Calculated properties

1. anatase TiO₂ (I4₁/amd), vanadium dopant on a titanium site, net spin 0 μB at charge +1 and 1 μB at charge 0: HSE (remark: the carrier changes its orbital on the way; the host also self-traps holes; such barriers missed their lab check, and real ones can be far lower) classical capture barrier from the configuration-coordinate curves (hole capture at charge 0) 0.61 eV, Marcus capture barrier (hole capture at charge 0) 0.25 eV
2. amorphous gallium zinc oxide with an atomic Ga:Zn ratio of 1:2, Zn atom (bonded to 4 O at 1.92 to 2.12 Å), defect-free, quenched sample 6: LAK on r2SCAN geometries (remark: such values missed their lab check; a learned potential made the glass) quadrupole coupling C_Q of ⁶⁷Zn 27.8 MHz